Simulation summary

When V$_2$Ni (Fmmm, orthorhombic) is calculated with r²SCAN, the states at the Fermi level is 0.93 per eV per atom.

When Sc2PaIO8 (Cmmm) is calculated with r²SCAN, the mean electron mass is 1.20 m_e.

We ran r²SCAN on Pd$_2$AgAl$_8$ (C2/m, monoclinic) and found that its colour CIELAB (L*) is 84, its colour CIELAB (a*) is -1, its colour CIELAB (b*) is -2 and its colour CIELAB (C*) is 2.

When FrAmTe$_2$ (R$\bar{3}$m, rhombohedral) is calculated with r2SCAN+rVV10, the field gradient Vzz (Fr) is -25.2 ×10²¹ V/m², the field gradient's asymmetry (Fr) is 0.00, the field gradient Vzz (Te) is 2.66 ×10²¹ V/m² and the field gradient's asymmetry (Te) is 0.00.